DFT results

The reaction O-H* + Hf(NMe2)4 → O-Hf(NMe2)3* + HNMe2 (Hf(NMe2)4 = tetrakis(dimethylamido)hafnium) at a full inhibitor layer of bis(dimethylamino)dimethylsilane (bound by SiMe2(NMe2)2 + H* → SiC4H12N* + C2H7N; 2.0 per nm²) on amorphous MoO₃ surface bearing 4.1 OH groups per square nanometer, a model of the native oxide on Mo metal (1.46 nm² cell, gas at 10 Pa) was studied in transition-state theory on optB88-vdW//r²SCAN+rVV10 (remark: not checked against measurements; from a constrained structure, not a true saddle; one patch of a glass that a learned potential made; the true top may be higher; with estimated vibrations), where its log10(r_net / s⁻¹) per site at 150 °C, competing reactions neglected equals 4.1, its log10(r_net / s⁻¹) per site at 250 °C, competing reactions neglected equals 4.1 and its log10(r_net / s⁻¹) per site at 350 °C, competing reactions neglected equals 4.0.

Within transition-state theory on optB88-vdW//r²SCAN+rVV10, the reaction Ru(dmpd)* + H2 → RuH(dmpd)* + H* (with that H on an atom that held the fragment) on β-Si3N4(0001) with 6.0 OH and 6.0 NH per nm², carrying the product of O-H* + Ru(dmpd)2 → O-Ru(dmpd)* + Hdmpd (1.50 nm² cell, gas at 10 Pa) (remark: not checked against measurements; the precursor's own reaction is doubtful; the product can fall back, so it assumes a further step that takes 1 s; the slab has a lower form) is found to have a log10(r_net / s⁻¹) per site at 150 °C, competing reactions neglected of -14.3, a log10(r_net / s⁻¹) per site at 250 °C, competing reactions neglected of -13.6, a log10(r_net / s⁻¹) per site at 350 °C, competing reactions neglected of -13.2 and a log10(r_net / s⁻¹) per site at 450 °C, competing reactions neglected of -12.8.

Within transition-state theory on rev-vdW-DF2//r²SCAN+rVV10, the reaction O-[C6H11]* + MoCl5 → O-MoCl4* + [C6H11]Cl at a full inhibitor layer of 3-hexyne (bound by hexyne + H* → C6H11*; 2.7 per nm²), less one molecule per cell, on amorphous WO3 with 4.1 OH per nm² (a model of tungsten's native oxide) (1.46 nm² cell, gas at 10 Pa) (remark: not checked against measurements; a higher saddle may lie on the way; from a constrained structure, not a true saddle; may be too low, as electrons probably enter the slab's coarsely sampled conduction band; one patch of a glass that a learned potential made; other bonds change too; with estimated vibrations) is found to have a log10(r_net / s⁻¹) per site at 250 °C, competing reactions neglected of -24.8, a log10(r_net / s⁻¹) per site at 400 °C, competing reactions neglected of -19.5 and a log10(r_net / s⁻¹) per site at 550 °C, competing reactions neglected of -16.2.

The reaction O-H* + Ru(EtCp)2 → O-Ru(EtCp)* + EtCpH (Ru(EtCp)2 = bis(ethylcyclopentadienyl)ruthenium) at a full inhibitor layer of (dimethylamino)trimethylsilane (bound by SiMe3(NMe2) + H* → SiC3H9* + C2H7N; 2.3 per nm²), less one molecule per cell, on rutile SnO₂(110) with 4.7 nm⁻² terminal OH and 4.7 nm⁻² bridging OH (1.29 nm² cell, gas at 10 Pa) was studied in transition-state theory on optB88-vdW//r²SCAN+rVV10 (remark: not checked against measurements; from a constrained structure, not a true saddle; sensitive to the slab's thickness; the product can fall back, so it assumes a further step that takes 1 s; with estimated vibrations), where its log10(r_net / s⁻¹) per site at 150 °C, competing reactions neglected equals -12.7, its log10(r_net / s⁻¹) per site at 250 °C, competing reactions neglected equals -11.2 and its log10(r_net / s⁻¹) per site at 350 °C, competing reactions neglected equals -8.8.

Within transition-state theory on rev-vdW-DF2//r²SCAN+rVV10, the reaction MoO2(acac)2 → MoO(acac)2* + O* (MoO2(acac)2 = bis(acetylacetonato)dioxomolybdenum) on bare Cu(111) surface (1.48 nm² cell, gas at 10 Pa) (remark: this method missed its lab check on sticking probabilities; the path was followed in a higher electronic state; the product can fall back, so it assumes a further step that takes 1 s; with estimated vibrations) is found to have a log10(r_net / s⁻¹) per site at 150 °C, competing reactions neglected of -12.0, a log10(r_net / s⁻¹) per site at 250 °C, competing reactions neglected of -12.4, a log10(r_net / s⁻¹) per site at 350 °C, competing reactions neglected of -13.1 and a log10(r_net / s⁻¹) per site at 450 °C, competing reactions neglected of -13.6.

The reaction MoCl5 → MoCl4* + Cl* on amorphous HfO₂ slab terminated by 6.7 F per nm² (1.19 nm² cell, gas at 10 Pa) was studied in transition-state theory on HSE06-D3(BJ)//r²SCAN+rVV10 (remark: r2SCAN+rVV10 missed its lab check on sticking probabilities; a lower path may exist; one patch of a glass that a learned potential made; the product can fall back, so it assumes a further step that takes 1 s; the slab has a lower form), where its log10(r_net / s⁻¹) per site at 150 °C, competing reactions neglected equals 4.2, its log10(r_net / s⁻¹) per site at 250 °C, competing reactions neglected equals 4.1, its log10(r_net / s⁻¹) per site at 350 °C, competing reactions neglected equals 4.1 and its log10(r_net / s⁻¹) per site at 450 °C, competing reactions neglected equals 3.1.

The reaction O-H* + Hf(MeCp)2Me(OMe) → O-Hf(MeCp)2(OMe)* + CH4 (Hf(MeCp)2Me(OMe) = methoxo(methyl)bis(methylcyclopentadienyl)hafnium) on 4H-SiC(0001) slab with every top-layer silicon atom terminated by one OH group (0.98 nm² cell, gas at 10 Pa) was studied in transition-state theory on rev-vdW-DF2//r²SCAN+rVV10 (remark: this method missed its lab check on sticking probabilities; on the hexagonally stacked one of this polytype's two terraces; the saddle may be that of another motion), where its log10(r_net / s⁻¹) per site at 150 °C, competing reactions neglected equals -11.4, its log10(r_net / s⁻¹) per site at 250 °C, competing reactions neglected equals -10.1, its log10(r_net / s⁻¹) per site at 350 °C, competing reactions neglected equals -9.2 and its log10(r_net / s⁻¹) per site at 450 °C, competing reactions neglected equals -8.5.

Within transition-state theory on rev-vdW-DF2//r²SCAN+rVV10, the reaction [C6H6N]* + HfCl4 → Cl* + [C6H6N]HfCl3 at a full inhibitor layer of aniline (bound by aniline → C6H6N* + ½ H2; 3.5 per nm²) on W(110) surface covered by half a monolayer of oxygen on triply coordinated sites in a (2×1) pattern (1.70 nm² cell, gas at 10 Pa) (remark: not checked against measurements; from a constrained structure, not a true saddle; the top may be a constrained point on the way into the layer; with estimated vibrations) is found to have a log10(r_net / s⁻¹) per site at 150 °C, competing reactions neglected of -16.1, a log10(r_net / s⁻¹) per site at 250 °C, competing reactions neglected of -13.0 and a log10(r_net / s⁻¹) per site at 350 °C, competing reactions neglected of -10.9.

Within transition-state theory on ωB97M-V//r²SCAN+rVV10, the reaction O-H* + Ru(cymene)(chd) → O-Ru(cymene)(chd·H)* (Ru(cymene)(chd) = (1,3-cyclohexadiene)(p-cymene)ruthenium) on hydroxylated (1̄11) surface of monoclinic ZrO₂, with 4.5 bridging OH groups per nm² (1.33 nm² cell, gas at 10 Pa) (remark: r2SCAN+rVV10 missed its lab check on sticking probabilities; a lower path may exist; the product can fall back, so it assumes a further step that takes 1 s; the saddle may be that of another motion; with estimated vibrations) is found to have a log10(r_net / s⁻¹) per site at 150 °C, competing reactions neglected of -13.5, a log10(r_net / s⁻¹) per site at 250 °C, competing reactions neglected of -13.5, a log10(r_net / s⁻¹) per site at 350 °C, competing reactions neglected of -13.8 and a log10(r_net / s⁻¹) per site at 450 °C, competing reactions neglected of -14.0.

The reaction C2H5S* → C2H5* + S* at a full inhibitor layer of ethanethiol (bound by EtSH → C2H5S* + ½ H2; 6.3 per nm²) on bare Ru(0001) surface (1.57 nm² cell) was studied in transition-state theory on rev-vdW-DF2//r²SCAN+rVV10 (remark: r2SCAN+rVV10 missed its lab check on layers' densities and losses; its electronic state is in doubt; the loss may only thin the layer; the product can fall back, so it assumes a further step that takes 1 s; the products may lie far above their lowest places; with estimated vibrations), where its log10(r_net / s⁻¹) per site at 150 °C, competing reactions neglected equals 0.4, its log10(r_net / s⁻¹) per site at 250 °C, competing reactions neglected equals 0.2, its log10(r_net / s⁻¹) per site at 350 °C, competing reactions neglected equals 0.1 and its log10(r_net / s⁻¹) per site at 450 °C, competing reactions neglected equals 0.1.

The reaction C2H5O* → C2H4O + H* at a full inhibitor layer of ethanol (bound by EtOH + OH* → C2H5O* + H2O; 5.7 per nm²) on wurtzite CoO(0001) with 5.7 bridging OH per nm² (a model of native cobalt oxide) (1.40 nm² cell) was studied in transition-state theory on r²SCAN+rVV10 (remark: this method missed its lab check on layers' densities and losses; an unconfirmed saddle; the loss may only thin the layer; the saddle may be that of another motion; with estimated vibrations), where its log10(r_net / s⁻¹) per site at 150 °C, competing reactions neglected equals -5.8, its log10(r_net / s⁻¹) per site at 250 °C, competing reactions neglected equals -1.2, its log10(r_net / s⁻¹) per site at 350 °C, competing reactions neglected equals 1.9 and its log10(r_net / s⁻¹) per site at 450 °C, competing reactions neglected equals 4.0.

Within transition-state theory on r²SCAN+rVV10, the reaction [C4H9S]* + Mo(CO)6 → [C4H9S]Mo(CO)5* + CO at a full inhibitor layer of butanethiol (bound by BuSH → C4H9S* + ½ H2; 5.6 per nm²) on clean TiN(100) (1.78 nm² cell, gas at 10 Pa) (remark: not checked against measurements; from a constrained structure, not a true saddle; its electronic state is in doubt; the final products' energy is unknown; the reference layer relaxed to a lower form; with estimated vibrations) is found to have a log10(r_net / s⁻¹) per site at 150 °C, competing reactions neglected of -58.4, a log10(r_net / s⁻¹) per site at 250 °C, competing reactions neglected of -47.6 and a log10(r_net / s⁻¹) per site at 350 °C, competing reactions neglected of -40.3.

The reaction O-[C6H15Si]* + HfCl4 → O-HfCl3* + [C6H15Si]Cl at a full inhibitor layer of (tert-butyl)(dimethylamino)dimethylsilane (bound by SiMe2(tBu)(NMe2) + H* → SiC6H15* + C2H7N; 2.1 per nm²) on OH-terminated amorphous SiO₂ (4.1 OH nm⁻²) (1.45 nm² cell, gas at 10 Pa) was studied in transition-state theory on ωB97M-V//r²SCAN+rVV10 (remark: not checked against measurements; one patch of a glass that a learned potential made; the slab has a lower form; with estimated vibrations), where its log10(r_net / s⁻¹) per site at 150 °C, competing reactions neglected equals -16.3, its log10(r_net / s⁻¹) per site at 250 °C, competing reactions neglected equals -13.3 and its log10(r_net / s⁻¹) per site at 350 °C, competing reactions neglected equals -11.3.

Within transition-state theory on HSE06-D3(BJ)//r²SCAN+rVV10, the reaction Ge-H* + MoO2Cl2 → Ge-(MoO2Cl2·H)* on Si₀.₅Ge₀.₅(100) carrying OH on the Si and H on the Ge of each dimer, alternately on either side of the row (1.22 nm² cell, gas at 10 Pa) (remark: r2SCAN+rVV10 missed its lab check on sticking probabilities; a lower, reacted state exists; one random arrangement of the alloy; the product can fall back, so it assumes a further step that takes 1 s; with estimated vibrations) is found to have a log10(r_net / s⁻¹) per site at 150 °C, competing reactions neglected of -2.8, a log10(r_net / s⁻¹) per site at 250 °C, competing reactions neglected of -5.0, a log10(r_net / s⁻¹) per site at 350 °C, competing reactions neglected of -6.4 and a log10(r_net / s⁻¹) per site at 450 °C, competing reactions neglected of -7.5.

Within transition-state theory on optB88-vdW//r²SCAN+rVV10, the reaction MoO2Cl2 → MoO2Cl* + Cl* at a full inhibitor layer of aniline (bound by aniline → aniline*; 1.3 per nm²) on bare Ir(111) surface (1.59 nm² cell, gas at 10 Pa) (remark: not checked against measurements; the product can fall back, so it assumes a further step that takes 1 s; with estimated vibrations) is found to have a log10(r_net / s⁻¹) per site at 250 °C, competing reactions neglected of 2.0, a log10(r_net / s⁻¹) per site at 400 °C, competing reactions neglected of 1.6 and a log10(r_net / s⁻¹) per site at 550 °C, competing reactions neglected of 1.2.

The reaction Si-H* + MoO2Cl2 → Si-MoO2Cl* + HCl on hydrogen-terminated silicon (110) surface with one H atom on each topmost Si (1.25 nm² cell, gas at 10 Pa) was studied in transition-state theory on HSE06-D3(BJ)//r²SCAN+rVV10 (remark: r2SCAN+rVV10 missed its lab check on sticking probabilities; a higher saddle may lie on the way; a spin crossing wasn't calculated; an unconfirmed saddle; from a constrained structure, not a true saddle; the product isn't quite the equation's), where its log10(r_net / s⁻¹) per site at 150 °C, competing reactions neglected equals -13.4, its log10(r_net / s⁻¹) per site at 250 °C, competing reactions neglected equals -10.8, its log10(r_net / s⁻¹) per site at 350 °C, competing reactions neglected equals -9.1 and its log10(r_net / s⁻¹) per site at 450 °C, competing reactions neglected equals -7.7.